First-principles data

compound & theory & remark & result \\
\hline
TiO2(100) [P42/mnm] with a SrSi6N8(100) overlayer & r2SCAN+rVV10 & - & work of separation (WoS) 2.98 J/m2; minimum interfacial distance 1.62 angstrom; interface dipole -0.11 eV \\
ZnF2(110) with an AlGaN2(010) [wurtzite (10-10)] overlayer & r2SCAN+rVV10 & - & work of separation (WoS) 1.49 J/m2; minimum interfacial distance 1.89 angstrom; interface dipole -1.29 eV \\
CdZnTe2(112) [zincblende (110)] with a HfS2(0001) overlayer & r2SCAN+rVV10 & - & work of separation (WoS) 0.19 J/m2; minimum interfacial distance 3.54 angstrom; interface dipole 0.11 eV \\
LaCuO2(01-12) with a SiB3(110) overlayer & r2SCAN+rVV10 & - & work of separation (WoS) 1.93 J/m2; minimum interfacial distance 1.41 angstrom; interface dipole 1.49 eV \\
hexagonal BN(0001) with a CoSi2(111) overlayer & r2SCAN+rVV10 & this method failed a lab check: work of separation & work of separation (WoS) 0.37 J/m2 \\
ZnSe(110) with a BP(110) overlayer & r2SCAN+rVV10 & - & work of separation (WoS) 0.92 J/m2; minimum interfacial distance 2.09 angstrom; interface dipole 0.76 eV \\
Pnnm CrB4(001) on I4122 CdAs2(110) & r2SCAN+rVV10 & this method failed a lab check: work of separation & work of separation (WoS) 1.62 J/m2 \\
BeTe(110) with a Mg2Si(111) overlayer & r2SCAN+rVV10 & - & work of separation (WoS) 0.39 J/m2; minimum interfacial distance 2.33 angstrom; interface dipole -0.69 eV \\
Mo(110) on Ti5Si3(10−10) (Mn5Si3 structure) & r2SCAN+rVV10 & - & interfacial cleavage energy 4.63 J/m2; work of adhesion W_ad (at most 2γ_metal) 4.63 J/m2; contact angle 68 deg; interfacial distance 1.96 angstrom \\
cubic GaN(110) with a Nb(110) overlayer & r2SCAN+rVV10 & this method failed a lab check: work of separation & work of separation (WoS) 3.70 J/m2 \\
KMgF3(100) with a Ta(110) overlayer & r2SCAN+rVV10 & this method failed a lab check: work of separation & work of separation (WoS) 0.77 J/m2 \\
Ba2TiO4(10-1) with a Ti(0001) overlayer & r2SCAN+rVV10 & this method failed a lab check: work of separation & work of separation (WoS) 2.15 J/m2 \\
Pb(001)/Ti2N(101) (anti-rutile structure) & r2SCAN+rVV10 & - & interfacial cleavage energy 1.89 J/m2; work of adhesion W_ad (at most 2γ_metal) 0.93 J/m2; contact angle 0 deg; interfacial distance 1.98 angstrom \\
SrGd2O4(001) with an InAs(110) overlayer & r2SCAN+rVV10 & - & work of separation (WoS) 0.66 J/m2; minimum interfacial distance 1.88 angstrom; interface dipole 1.22 eV \\
Pmn21 Ag3PSe4(010) on Pnma YF3(101) & r2SCAN+rVV10 & - & work of separation (WoS) 0.44 J/m2; minimum interfacial distance 2.49 angstrom; interface dipole -0.26 eV \\
Mg3BN3(10-10) with a Ta(110) overlayer & r2SCAN+rVV10 & this method failed a lab check: work of separation & work of separation (WoS) 2.14 J/m2 \\
Fm-3m Au(111) on P42/mnm TiO2(110) & r2SCAN+rVV10 & this method failed a lab check: work of separation & work of separation (WoS) 0.57 J/m2 \\
ZnPdF6(0001) with a hexagonal MoTe2(0001) overlayer & r2SCAN+rVV10 & - & work of separation (WoS) 0.72 J/m2; minimum interfacial distance 1.92 angstrom; interface dipole -3.50 eV \\
Ca3SnO(110) with a Si2CN4(100) overlayer & r2SCAN+rVV10 & - & work of separation (WoS) 1.39 J/m2; minimum interfacial distance 2.43 angstrom; interface dipole 1.98 eV \\
Ag(111) with a ZrPtGe(001) overlayer & r2SCAN+rVV10 & - & work of separation (WoS) 2.37 J/m2; minimum interfacial distance 2.62 angstrom; interfacial contact potential -0.01 eV \\
R32 Ni3Se2(10-11) on I41/amd ZrSiO4(110) & r2SCAN+rVV10 & this method failed a lab check: work of separation & work of separation (WoS) 0.33 J/m2 \\
Fm-3m YP(100) on Pca21 Bi2MoO6(110) & r2SCAN+rVV10 & this method failed a lab check: work of separation & work of separation (WoS) 0.87 J/m2 \\
Pt(111)/WSi-ended W5Si3(110) (W5Si3 structure) & r2SCAN+rVV10 & this method failed its lab check & interfacial cleavage energy 5.14 J/m2; work of adhesion W_ad (at most 2γ_metal) 4.20 J/m2; contact angle 0 deg \\
Hf(0001)/MgO(001) (rock salt structure) & r2SCAN+rVV10 & this method failed a lab check: a work of adhesion's change between two substrates & interfacial cleavage energy 1.17 J/m2; work of adhesion W_ad (at most 2γ_metal) 1.17 J/m2; contact angle 117 deg \\
Pb(001)/Si2N2O(110) (sinoite structure) & r2SCAN+rVV10 & this method failed its lab check & interfacial cleavage energy 0.81 J/m2; work of adhesion W_ad (at most 2γ_metal) 0.81 J/m2; contact angle 42 deg \\
W5Si3(101) with a NbPd3(112) overlayer & r2SCAN+rVV10 & - & work of separation (WoS) 4.21 J/m2; minimum interfacial distance 2.52 angstrom; interfacial contact potential 0.20 eV \\
Sc2Si2O7(110) with a FePt(100) overlayer & r2SCAN+rVV10 & this method failed a lab check: work of separation & work of separation (WoS) 1.15 J/m2 \\
cubic TaN(100) with a TaC(100) overlayer & r2SCAN+rVV10 & - & work of separation (WoS) 3.56 J/m2; minimum interfacial distance 2.23 angstrom; interfacial contact potential 0.49 eV \\
TiAl(101)/IrO2(100) (rutile structure) & r2SCAN+rVV10 & this method failed its lab check & interfacial cleavage energy 5.59 J/m2; work of adhesion W_ad (at most 2γ_metal) 4.09 J/m2; contact angle 0 deg \\
F-43m AlP(110) on P63/m LaBr3(11-20) & r2SCAN+rVV10 & - & work of separation (WoS) 0.25 J/m2; minimum interfacial distance 2.46 angstrom; interface dipole 0.65 eV \\
AlSb(100) with a BaHCl(001) overlayer & r2SCAN+rVV10 & - & work of separation (WoS) 0.51 J/m2; minimum interfacial distance 2.41 angstrom; interface dipole -1.20 eV \\
F-43m BN(110) on P63mc InN(10-10) & r2SCAN+rVV10 & - & work of separation (WoS) 1.23 J/m2; minimum interfacial distance 1.60 angstrom; interface dipole 1.22 eV \\